First-principles data

| formula | case | method | remark | result |
|---|---|---|---|---|
| GaEt3 adsorbed on hydroxylated hexagonal La2O3(0001), with 10.0 OH per nm² | intact molecule, surface coverage 0.83 nm^-2 | r2SCAN+rVV10 | not checked against measurements; one of several forms of this termination; the surface is metastable, as it has a lower form | adsorption energy E<sub>ads</sub> (negative = exothermic) -1.75 eV |
| MoO<sub>2</sub>Cl<sub>2</sub>/r-SnO<sub>2</sub>(110) (clean) | intact molecule, surface coverage 0.78 nm^-2 | r2SCAN+rVV10 | not checked against measurements; partly dissociated, with a bond stretched by over 18%; depends on the slab's thickness; at best metastable, as a reacted form is lower in r2SCAN+rVV10; a bond of the surface opens | adsorption energy E<sub>ads</sub> (negative = exothermic) -2.05 eV |
| GeH<sub>4</sub> adsorbate on non-crystalline SiO<sub>2</sub> with an areal density of 4.1 Si-CH<sub>3</sub> groups per nm² | intact molecule, surface coverage 0.69 nm^-2 | r2SCAN+rVV10 | not checked against measurements; one small patch, and a learned potential made the glass | adsorption energy E<sub>ads</sub> (negative = exothermic) -0.29 eV |
| RuCp2 adsorbed on fluorinated bixbyite Y2O3(111), with 3.1 bridging F per nm² | intact molecule, surface coverage 0.52 nm^-2 | ωB97M-V//r2SCAN+rVV10 | not checked against measurements | adsorption energy E<sub>ads</sub> (negative = exothermic) -1.21 eV |
| CF<sub>4</sub> on θ-TaN(0001) capped by one full layer of NH standing in for the next N layer | intact molecule, surface coverage 1.12 nm^-2 | r2SCAN+rVV10 | not checked against measurements; an idealized termination | adsorption energy E<sub>ads</sub> (negative = exothermic) -0.21 eV |
| Cu(acac)2 adsorbed on Al-terminated θ-CuAl2(001) | acac: acetylacetonate | r2SCAN+rVV10//rev-vdW-DF2 | the same calculation in rev-vdW-DF2 missed its lab check; a bond is so stretched that an adsorbate may be little more than its pieces | E<sub>ads</sub> (negative if bound) -4.50 eV; formation energy taking Cu(s), CH<sub>4</sub>(g), H<sub>2</sub>O(g) and H<sub>2</sub>(g) as the reference states 8.58 eV |
| CH<sub>3</sub>NC(CH<sub>3</sub>)NCH<sub>2</sub> adsorbate on Ru(10-11) | - | optB88-vdW//rev-vdW-DF2 | the same calculation in rev-vdW-DF2 missed its lab check | E<sub>ads</sub> (negative if bound) -3.68 eV; E<sub>f</sub> [CH<sub>4</sub>(g)/NH<sub>3</sub>(g)/H<sub>2</sub>(g) reference] 2.35 eV |
| HfCl<sub>4</sub>/r-TiO<sub>2</sub>(110) (clean) | intact molecule, surface coverage 0.87 nm^-2 | RPA+rSE@PBEsol//r2SCAN+rVV10 | not checked against measurements; depends on the slab's thickness; at best metastable, as a reacted form is lower in r2SCAN+rVV10 | adsorption energy E<sub>ads</sub> (negative = exothermic) -2.88 eV |
| CH<sub>3</sub> on CO-precovered Rh(111) (6.0 CO/nm²) | in-plane cell area 1.01 nm² | optB88-vdW//rev-vdW-DF2 | the same calculation in rev-vdW-DF2 missed its lab check on clean surfaces | E<sub>ads</sub> (negative if bound) -2.09 eV; weakening of adsorption relative to the clean surface (positive if weaker) -0.10 eV |
| cyclo[C(CH2)CHCHCHCH] adsorbed on Al/Sc-terminated Al3Sc(111) | - | RPBE//rev-vdW-DF2 | the same calculation in rev-vdW-DF2 missed its lab check | E<sub>ads</sub> (negative if bound) -1.20 eV; ΔE<sub>form</sub> (ref. CH<sub>4</sub>(g) and H<sub>2</sub>(g)) 7.23 eV |
| thiophene adsorbed on bare Mo(110) | coverage 0.89 per nm², intact | rev-vdW-DF2 | the same calculation in r2SCAN+rVV10 missed its lab check; at best metastable, as a reacted form is lower in r2SCAN+rVV10 | adsorption energy E<sub>ads</sub> (negative = exothermic) -2.64 eV |
| EtNH2 adsorbed on bare W(110) | intact molecule, surface coverage 0.88 nm^-2 | r2SCAN+rVV10 | this method missed its lab check | adsorption energy E<sub>ads</sub> (negative = exothermic) -1.59 eV |